amorphous mixed oxide of indium, gallium and zinc in the atomic proportions 1:4:1, O atom (neighbours Ga at 1.85 Å (which has 4 O), In at 2.06 Å (4 O), Zn at 2.06 Å (4 O); 3.37 Å from the defect) at an O vacancy (charge +2; the missing O was bonded to 1 In, 1 Ga and 1 Zn; nearest metals Ga at 2.0 Å, Zn at 2.3 Å, In at 2.8 Å, Ga at 3.1 Å and Zn at 3.1 Å), 1 eV broadening, energy scale calibrated to ZnO's measured peak
functional: r2SCAN with half a core hole
remark: such values missed their lab check; a learned potential made the glass; includes a lasting rearrangement of the glass
onset of the O K-edge absorption (where the cross-section reaches 0.25 Mb): 531.34 eV
centroid of the O K-edge absorption (over 528 to 548 eV): 538.63 eV
peak energy of the O K-edge absorption (1st of 3 peaks): 534.4 eV
peak energy of the O K-edge absorption (2nd of 3 peaks): 536.6 eV
peak energy of the O K-edge absorption (3rd of 3 peaks): 541.8 eV

P-for-Ta substitution in amorphous Ta40W35Si25, mean over sites
functional: PBEsol on r2SCAN geometries
remark: not checked against measurements; a learned potential made the glass; only 1 site gave a value; sites were chosen for an easy hop of the host's atom
barrier to hop into a neighbouring Ta vacancy: 0.26 eV

gaseous Co(SiHCl2)Cl
functional: PW6B95-D3(BJ)//ωB97X-D3(BJ)
remark: a ground state's spin is unsure
energy of the doublet relative to the quartet: 20.5 kJ/mol

hydroxylated m-HfO2(-111) with 2.3 terminal OH, 2.3 bridging OH and 2.3 H2O per nm², C atom (in C9H17N2Zr; bonded to H, 2 C and Zr; one of 5 alike) of the adsorbed product of the step O-H* + ZrCp(NMe2)3 → O-Zr(C5H5)(NMe2)2* + HNMe2, coverage 0.76 per nm²
functional: PBEsol ΔSCF on r2SCAN+rVV10 geometries
remark: not checked against measurements; the product may have lower forms
core-level C 1s binding-energy shift (relative to C bonded to H, 2 C and Zr in gaseous ZrCp(NMe2)3): -0.53 eV